| Formula | Case | Method | Remark | Static electronic polarizability (α<sub>xx</sub> + α<sub>yy</sub> + α<sub>zz</sub>)/3 [Å3] |
|---|---|---|---|---|
| gaseous Si(NMe2)2(OEt) | name: bis(dimethylamido)(ethoxo)silicon | ωB97M-V without VV10//ωB97X-D3(BJ) | not checked against measurements | 19.3 |
| gaseous MoCp2F | name: bis(cyclopentadienyl)fluoromolybdenum | ωB97M-V without VV10//ωB97X-D3(BJ) | not checked against measurements | 20.4 |